Calculations on Hhfac adsorbed on Rh(111) (Hhfac: hexafluoroacetylacetone (enol)) with RPBE//rev-vdW-DF2 (remark: the same calculation in rev-vdW-DF2 missed its lab check) yield an adsorption energy (negative if bound) of 0.16 eV and a formation energy (against H2O(g), CH4(g), HF(g) and H2(g)) of 11.49 eV.

Calculations on an O atom (neighbours Ga at 1.86 Å (which has 4 O), In at 2.10 Å (3 O), In at 2.19 Å (6 O); 2.96 Å from the defect) at an O vacancy holding one H (charge 0; as H on metal; the missing O was bonded to 2 In and 1 Zn; nearest metals Zn at 1.7 Å, In at 2.3 Å, In at 2.4 Å, Ga at 3.2 Å and Ga at 3.7 Å) in reduced-density amorphous InGaZnO<sub>4</sub> (ρ = 4.75 g cm⁻³) with HSE06 on r2SCAN geometries (remark: not checked against measurements; a learned potential made the glass; this form is never the stable one in HSE06) yield an isotropic ¹⁷O hyperfine coupling of -80.5 MHz, a principal ¹⁷O hyperfine value (smallest in size) of -70.6 MHz, a principal ¹⁷O hyperfine value (middle in size) of -71.0 MHz and a principal ¹⁷O hyperfine value (largest in size) of -99.9 MHz.

With transition-state theory on r2SCAN+rVV10, we obtain for one Ne atom in a-Si<sub>4</sub>O<sub>5</sub>N<sub>2</sub> (at the migration bottleneck of one glass model, inside a ring with 7 Si, 3 N and 4 O members, centred 2.2 Å from the nearest atom before gas insertion, tightest contact 2.40 Å from guest Ne to host O) (remark: not checked against measurements; a learned potential made the glass; uncertain by an order of magnitude or more; a real film may be far more permeable) a log10 of the permeability in mol/(m s Pa) (that cell's, dilute gas, 25 °C) of -19.0, a log10 of the permeability in mol/(m s Pa) (that cell's, dilute gas, 200 °C) of -17.1, a log10 of the permeability in mol/(m s Pa) (that cell's, dilute gas, 400 °C) of -16.1 and a log10 of the permeability in mol/(m s Pa) (that cell's, dilute gas, 900 °C) of -15.0.

With ωB97X-D3(BJ), we obtain for gaseous SH(NMe2)⁻ (doublet, in loosely held pieces, anion of: (dimethylamido)hydridosulfur) a Hirshfeld charge on the S atom of -0.77 e and a Hirshfeld spin population on the S atom of 0.02.

With HSE06-D3(BJ)//r2SCAN+rVV10, we obtain for the reaction Mo(cht)(CO)3 → Mo(cht)(CO)2* + CO (Mo(cht)(CO)3 = tricarbonyl(cycloheptatriene)molybdenum) at a full inhibitor layer of acetic acid (bound by AcOH + OH* → C2H3O2* + H2O; 5.4 per nm²), less one molecule per cell, on a-Al<sub>2</sub>O<sub>3</sub> with a surface OH coverage of 7.2 per nm² (in-plane cell area 1.11 nm²) (remark: not checked against measurements; a spectator ligand has slipped on or left its metal; one patch of a glass that a learned potential made; the reference layer relaxed to a lower form; the slab has a lower form) a transition-state energy (relative to the separated reactants) of 1.95 eV, an activation barrier (from the adsorbed state) of 2.87 eV, a shift of the transition-state energy by the inhibitor (inhibited less uninhibited surface, each at its best site) of 1.68 eV, a reaction energy (from the separated reactants to the adsorbed products) of 1.90 eV and a reaction energy (from the separated reactants to the separated products) of 1.76 eV.

Calculations on the gas-phase reaction Bi(OtBu)3 → Bi(OH)(OtBu)2 + Me2C=CH2 with ωB97M-V//PBE0-D3(BJ) (remark: not checked against measurements) yield an activation enthalpy at 298 K (one step) of 232.6 kJ/mol, a Gibbs energy of activation at 298 K and 1 bar (one step) of 229 kJ/mol, a Gibbs energy of activation at 500 K and 1 bar (one step) of 228 kJ/mol and a Gibbs energy of activation at 700 K and 1 bar (one step) of 226 kJ/mol.

With optB88-vdW//r2SCAN+rVV10, we obtain for the reaction O-H* + Hf(NMe2)4 → O-Hf(NMe2)3* + HNMe2 (Hf(NMe2)4 = tetrakis(dimethylamido)hafnium) at a full inhibitor layer of methanesulfonic acid (bound by MeSO3H + OH* → CH3SO3* + H2O; 4.2 per nm²), less one molecule per cell, on a-HfO<sub>2</sub> with a surface OH coverage of 6.7 per nm² (in-plane cell area 1.19 nm²) (remark: not checked against measurements; an unconfirmed saddle; one patch of a glass that a learned potential made; the reference layer relaxed to a lower form) a transition-state energy (relative to the separated reactants) of -0.80 eV, an activation barrier (from the adsorbed state) of 0.31 eV and a shift of the transition-state energy by the inhibitor (inhibited less uninhibited surface, each at its best site) of 1.22 eV.

Calculations on flat, adsorbate-free fcc Ir(100) surface ((1×1) surface cell) with r²SCAN yield a relaxation of the top interlayer spacing (negative if it contracts) of -5.5 %.

With rev-vdW-DF2, we obtain for an ordered monolayer of the carboxylic acid C5H10O2 (R-COOH → RCOO* + ½ H2, R = butyl) on clean Ru(0001) (packing density 3.97 molecules/nm², 1 per supercell) (remark: this kind of calculation missed its lab check; such changes were mostly too negative) a change in work function on coating of -1.64 eV.

With ωB97M-V//ωB97X-D3(BJ), we obtain for gaseous SiFBr2I (name: dibromofluoroiodosilane) a vertical ionization energy of 10.13 eV and an adiabatic ionization energy of 9.87 eV.

With r²SCAN, we obtain for Ti on C's site in 4H-SiC in P63mc (on the 2b site with 4 Si neighbours at a mean 1.88 Å) a distance from the Ti atom to its nearest neighbour, C (charge +3) of 2.13 Å, a displacement of the Ti atom from the lattice site (charge +3) of 1.62 Å, a distance from the Ti atom to its nearest neighbour, C (charge +2) of 2.13 Å, a displacement of the Ti atom from the lattice site (charge +2) of 1.55 Å, a distance from the Ti atom to its nearest neighbour, C (charge +1) of 2.19 Å and a displacement of the Ti atom from the lattice site (charge +1) of 1.48 Å.

With r²SCAN, we obtain for an O atom (bonded to 3 In and 1 Ga; 3.44 Å from the defect) at interstitial H (charge +1; as a hydroxyl; nearest metals In at 2.6 Å, In at 2.6 Å, In at 2.7 Å, Ga at 2.8 Å and In at 3.0 Å) in amorphous In-Ga-Zn-O (In:Ga:Zn = 4:2:3) (remark: not checked against measurements; a learned potential made the glass; without the cell's charged background, about 0.2 eV higher per unit of positive charge; with the core hole its sign may differ) an initial-state O 1s binding-energy shift (relative to its element's mean in the defect-free film) of 0.84 eV and an initial-state O 1s binding-energy shift (relative to the same atom without the defect) of 0.48 eV.

With PBEsol, we obtain for Au in Fm-3m (under (110)[1-10] shear, all other stress components relaxed) (remark: so low a stress is rough, and there may be a later peak) a true shear stress (at 1.4% shear strain) of 0.17 GPa, a true shear stress (at 3.5% shear strain) of 0.42 GPa, a true shear stress (at 7% shear strain) of 0.75 GPa, a true shear stress (at 10.5% shear strain) of 0.90 GPa, a true shear stress (at 12.2% shear strain) of 0.93 GPa and a true shear stress (at 14% shear strain) of 0.94 GPa.

Calculations on Si<sub>3</sub>H<sub>8</sub> adsorbed on the Co/Si-terminated CoSi(100) surface with r2SCAN+rVV10//rev-vdW-DF2 (remark: the same calculation in rev-vdW-DF2 missed its lab check; an adsorbate has partly split; some starts fell apart, so it may be short-lived; the slab's lower magnetic state isn't used) yield an adsorption energy (negative if bound) of -4.01 eV and a formation energy (against SiH4(g) and H2(g)) of -3.82 eV.

Calculations on a silicon–nitrogen divacancy in sinoite (Si<sub>2</sub>N<sub>2</sub>O) (charge 0, spin 1/2, about C1 symmetry, nucleus: N with 2 Si at 1.71 to 1.72 Å, with the most spin) with DD-PBE0 on HSE06 geometries yield an isotropic ¹⁴N hyperfine coupling a of 25.8 MHz, an axial ¹⁴N hyperfine coupling b (A∥ = a + 2b) of 39.7 MHz, a quadrupole coupling eQVzz/h of ¹⁴N of 5.50 MHz and a net spin on the atom (in its Voronoi cell) of 0.870 electrons.

Calculations on the reaction of HF<sub>2</sub>⁻ with the SiGe oxide model cluster GeF<sub>3</sub>-OSiH<sub>3</sub> in water that breaks the Ge–O bond (associative pathway, 3 additional explicit waters, etchant concentration 1 mol/L) with ωB97M-V/SMD//B3LYP-D4 (remark: this method missed its lab check) yield a Gibbs energy of the reactant complex relative to the separated reactants (25 °C) of 32.6 kJ/mol, a Gibbs energy of the first intermediate relative to the separated reactants (adduct, 25 °C) of -53.1 kJ/mol, a Gibbs energy of the second transition state relative to the separated reactants (Ge-F forms and H transfer, 25 °C) of -43.9 kJ/mol, a Gibbs energy of the second intermediate relative to the separated reactants (adduct, 25 °C) of -85.7 kJ/mol, a Gibbs energy of the third intermediate relative to the separated reactants (adduct, 25 °C) of -89.1 kJ/mol and a Gibbs energy of the fourth transition state relative to the separated reactants (Ge-O breaks, 25 °C) of -42.5 kJ/mol.